Simulation summary

Crystal, Space group, Case, Functional, Remark, Result, observed
vanadium molybdenum silicide (V₂MoSi₂), "P4/mbm, no. 127", -, rMS-RPBEl, -, density of states within about 0.2 eV of the Fermi level 0.757 states/eV per atom, -
scandium sesquiselenide, "Pnma, no. 62", -, PBE0, -, calculated band gap 1.58 eV, Sc2Se3 (Fddd): band gap 2.13 eV
scandium(III) phosphate, "Cmmm, no. 65", using the ScSbO₄ cell parameters, r2SCAN, -, mean distance to the nearest neighbour 1.882 Å; mean distance from the P site to its 6 nearest neighbours 1.882 Å, -
potassium lithium hafnium selenide (K₂Li₂HfSe₄), "C2/m, no. 12", -, WC, doubtful, mean electron mass 0.40 electron masses, -
ordered K₀.₅Rb₀.₅HF₂, "I422, no. 97", -, OFR2, -, volume 14.1 Å³ per atom, -
potassium silver iridium hydride (K₂AgIrH₆), "P3̄m1, no. 164", -, PBEsol0+SOC, -, volume 14.9 Å³ per atom, -
FH₃K₂Mg, "Immm, no. 71", "+2% (001) biaxial strain, out-of-plane dimension fixed", r2SCAN+D3(BJ), -, lowest optical phonon at the zone centre (negative if imaginary) 110.8 cm⁻¹; mean electronic relative permittivity 2.610; long-wavelength refractive index (mean over directions) 1.615, -
Mg-Cu-Sn compound MgCu₂Sn, "P4/mmm, no. 123", -, PBEsol, -, elastic constant C33 118.5 GPa; elastic constant C44 34.63 GPa; Poisson's ratio (Hill average) 0.352; longitudinal speed of sound in a polycrystal 4.300 km/s; transverse speed of sound in a polycrystal 2.055 km/s; elastic Debye temperature 273.4 K, -
ordered WVS₀.₅Se₃.₅, "P3m1, no. 156", -, LAK, -, density of states within about 0.4 eV of the Fermi level 0.192 states/eV per atom; spin polarisation near the Fermi level -18.42 %; largest spin moment on one atom 1.118 μB, -
ordered Hf₀.₂Ti₀.₈S₂, "C2/m, no. 12", -1.6% (001) biaxial strain, HSE06, -, calculated band gap 0.65 eV, -
N₃P₃Rb₂, "Fmmm, no. 69", -, r2SCAN+D3(BJ)-ATM, -, energy of formation 0.03 eV per atom, -
Cu2STe, P-4m2, +1.6% biaxial strain in the (100) plane, r2SCAN-L, -, "density of states within about 0.2 eV of the Fermi level 0.689 states/eV per atom; mean Fermi velocity 4.293 10⁵ m/s; energy relative to the unstrained cell 1.909 meV/atom; mean in-plane stress, positive in tension 1.283 GPa", -
lanthanum aluminum germanide (La₂Al₃Ge), "Pmm2, no. 25", -, HISS, doubtful, density of states within about 0.2 eV of the Fermi level 0.308 states/eV per atom, -
cesium potassium mercury oxide (CsKHgO₂), "I4mm, no. 107", -, PBEsol, -, energy of formation -1.09 eV per atom, -
Ta2Mo3W, Cmmm, -, PET-OMat-S (machine-learned potential), -, bulk modulus 241 GPa, -
PtSeTe, "P3̄m1, no. 164", -, r2SCAN+D3(BJ), -, density of states within about 0.2 eV of the Fermi level 0.356 states/eV per atom, -
Ti-Co-Cu compound Ti₄CoCu₃, "P4mm, no. 99", -, HSE06, -, calculated band gap 0.00 eV, -
ordered Zn₀.₅Cd₀.₅Ga₂O₄, "C2/m, no. 12", -, r2SCAN, -, highest zone-centre vibration of the computed cell 701.0 cm⁻¹; energy of mixing from ZnGa2O4 and CdGa2O4 in the Imma structure 12.34 meV/atom, -
ScCu2, P6/mmm, -, HSE06, -, density of states within about 0.2 eV of the Fermi level 0.528 states/eV per atom; mean Fermi velocity 5.772 10⁵ m/s, -
Nb-Pd-Pt compound Nb₂Pd₃Pt₃, "C222, no. 21", -, PBEsol, -, energy of formation -0.59 eV per atom, -
Ga₄O₈Si, "C2/m, no. 12", +1.5% (001) biaxial strain, PBEsol, -, volume 10.7 Å³ per atom, -
V-Mo-Ru compound V₂MoRu, "Fm3̄m, no. 225", -, HSE06, -, lowest optical phonon at the zone centre (negative if imaginary) 194.2 cm⁻¹, -
Sb3Se2, R-3m, -1.2% biaxial strain in the (0001) plane, PBEsol, -, volume 26.7 Å³ per atom, -
cadmium hafnium oxide (Cd₂HfO₄), "C2/m, no. 12", +2.25% (001) biaxial strain, HSE06, without LO-TO splitting, top optical phonon 694 cm⁻¹, -
scandium zinc aluminum oxide (ScZnAlO₄), "Imma, no. 74", -, GW (G0W0@PBE), -, calculated smallest direct gap 5.266 eV, -
L12 Ni₃Ti, "Pm3̄m, no. 221", -, r2SCAN, without LO-TO splitting, top optical phonon 282 cm⁻¹, -
Zr2ZnSi, P4/mmm, -, MACE-MPA-0 (machine-learned potential), -, bulk modulus 107 GPa, -
rhenium chromium boride (ReCrB₂), "Amm2, no. 38", -, PBEsol+DMFT, -, largest lasting moment of a d shell in the paramagnet 0.431 μB; largest instantaneous moment of a d shell 1.941 μB; mass enhancement of the quasiparticles 1.309, -
AgCsPo, "P4/nmm, no. 129", +2% (001) biaxial strain, HSE06, without LO-TO splitting, top optical phonon 82 cm⁻¹, -
sodium lithium selenide (NaLiSe), "P4/nmm, no. 129", -, PET-OMat-S (machine-learned potential), -, shear modulus (Hill average) 19.96 GPa; Young's modulus (Hill average) 48.70 GPa; elastic constant C11 61.70 GPa; elastic constant C12 5.77 GPa; elastic constant C13 18.34 GPa; elastic constant C33 52.43 GPa, -
Cd-Au-Al compound CdAu₂Al, "Cm, no. 8", -, PBEsol, -, calculated band gap 0.00 eV, -
Al₂AsBi₅In₄, "P3m1, no. 156", -, SCAN, -, volume 34.3 Å³ per atom, -